Simulation summary

Compound; System; Method; Remark; Result
gaseous Nb(SH)⁻; quartet, anion of: (sulfanyl)niobium; ωB97X-D3(BJ); a ground state's spin is unsure; "Hirshfeld charge q(Nb) -0.59 e; net Hirshfeld charge on the hydrosulfide ligand -0.40 e; Hirshfeld atomic spin population of niobium 2.91; Hirshfeld spin population on the sulfanyl ligand 0.09"
gaseous NbS; name: niobium monosulfide; ωB97X-D3(BJ); -; "Hirshfeld charge q(Nb) 0.36 e; Hirshfeld charge q(S) -0.36 e; Hirshfeld atomic spin population of niobium 3.09; Hirshfeld atomic spin population of sulfur -0.09"
gaseous Nb(NtBu)H2; name: (tert-butylimido)dihydridoniobium; ωB97X-D3(BJ); -; "Hirshfeld charge q(Nb) 0.60 e; Hirshfeld charge of the tert-butylimido group -0.21 e; Hirshfeld charge per terminal H on the central Nb atom -0.20 e; Hirshfeld atomic spin population of niobium 1.02; Hirshfeld spin on the t-butylimido ligand -0.03; unpaired spin population on each terminal H of the central Nb from Hirshfeld analysis 0.01"
gaseous Nb(NH2)4⁻; triplet, anion of: tetraamidoniobium; ωB97X-D3(BJ); "a ground state's spin is unsure; the ion is at best metastable"; "Hirshfeld charge q(Nb) 0.45 e; sum of Hirshfeld atomic charges within each amido ligand -0.36 e; Hirshfeld atomic spin population of niobium 1.66; Hirshfeld spin population of each amido (NH₂) group 0.09"
gaseous Nb(O)Me2; name: dimethyloxoniobium; ωB97X-D3(BJ); -; "Hirshfeld charge q(Nb) 0.79 e; Hirshfeld charge q(O) -0.41 e; charge per CH3 ligand (Hirshfeld) -0.19 e; Hirshfeld atomic spin population of niobium 0.96; Hirshfeld atomic spin population of oxygen -0.01; Hirshfeld spin on each CH₃ ligand 0.02"
gaseous NbF2Cl3⁻; doublet, anion of: trichlorodifluoroniobium; ωB97X-D3(BJ); -; "Hirshfeld charge q(Nb) 0.68 e; Hirshfeld charge per F atom -0.28 e; minimum Hirshfeld charge on a single Cl atom -0.40 e; most positive Hirshfeld charge on a single Cl atom -0.31 e; Hirshfeld atomic spin population of niobium 0.81; Hirshfeld Nα − Nβ for each F atom 0.01"
gaseous NbF5(AsH3); name: (arsine)pentafluoroniobium; ωB97X-D3(BJ); -; "Hirshfeld charge q(Nb) 1.00 e; minimum Hirshfeld charge on a single F atom -0.26 e; most positive Hirshfeld charge on a single F atom -0.22 e; Hirshfeld charge on the arsine ligand 0.26 e"
gaseous Nb(SH)3⁺; doublet, cation of: tris(sulfanyl)niobium; ωB97X-D3(BJ); -; "Hirshfeld charge q(Nb) 0.77 e; Hirshfeld partial charge on each hydrosulfide ligand 0.07 e; Hirshfeld atomic spin population of niobium 0.96; lowest Hirshfeld spin population on one sulfanyl ligand -0.01; highest Hirshfeld spin population on one sulfanyl ligand 0.05"
gaseous NbOF2; name: difluorooxoniobium; ωB97X-D3(BJ); -; "Hirshfeld charge q(Nb) 0.96 e; Hirshfeld charge q(O) -0.40 e; Hirshfeld charge per F atom -0.28 e; Hirshfeld atomic spin population of niobium 0.97; Hirshfeld atomic spin population of oxygen 0.00; Hirshfeld Nα − Nβ for each F atom 0.01"
gaseous NbBr5⁻; doublet, anion of: niobium pentabromide; ωB97X-D3(BJ); -; "Hirshfeld charge q(Nb) 0.47 e; minimum Hirshfeld charge on a single Br atom -0.35 e; most positive Hirshfeld charge on a single Br atom -0.24 e; Hirshfeld atomic spin population of niobium 0.82; lowest spin population on an individual bromine atom from Hirshfeld analysis 0.01; maximum Hirshfeld atomic spin population for Br 0.06"
gaseous NbO2(OH)⁻; doublet, anion of: hydroxodioxoniobium; ωB97X-D3(BJ); -; "Hirshfeld charge q(Nb) 0.48 e; Hirshfeld charge per terminal O on the central Nb atom -0.58 e; total Hirshfeld charge on the hydroxido ligand -0.33 e; Hirshfeld atomic spin population of niobium 0.97; unpaired spin population on each terminal O of the central Nb from Hirshfeld analysis 0.01; Hirshfeld spin density on the hydroxide ligand 0.01"
gaseous Nb(OEt)4⁺; singlet, cation of: tetraethoxoniobium; ωB97X-D3(BJ); -; "Hirshfeld charge q(Nb) 1.10 e; Hirshfeld charge on each ethoxo ligand -0.03 e"
gaseous NbCl5(NH3); name: amminepentachloroniobium; ωB97X-D3(BJ); -; "Hirshfeld charge q(Nb) 0.72 e; minimum Hirshfeld charge on a single Cl atom -0.20 e; most positive Hirshfeld charge on a single Cl atom -0.12 e; Hirshfeld fragment charge of the coordinated ammonia molecule 0.23 e"
gaseous NbFCl; name: chlorofluoroniobium; ωB97X-D3(BJ); -; "Hirshfeld charge q(Nb) 0.54 e; Hirshfeld charge q(F) -0.28 e; Hirshfeld charge q(Cl) -0.25 e; Hirshfeld atomic spin population of niobium 2.94; Hirshfeld atomic spin population of fluorine 0.02; Hirshfeld atomic spin population of chlorine 0.03"
gaseous NbCl4(SMe); name: tetrachloro(methanethiolato)niobium; ωB97X-D3(BJ); -; "Hirshfeld charge q(Nb) 0.69 e; minimum Hirshfeld charge on a single Cl atom -0.16 e; most positive Hirshfeld charge on a single Cl atom -0.15 e; Hirshfeld charge on the methanethiolato ligand -0.06 e"
gaseous Nb(OMe); name: methoxoniobium; ωB97X-D3(BJ); -; "Hirshfeld charge q(Nb) 0.23 e; methoxy group Hirshfeld charge q(OMe) -0.24 e; Hirshfeld atomic spin population of niobium 3.91; Hirshfeld spin population on the methoxy ligand 0.09"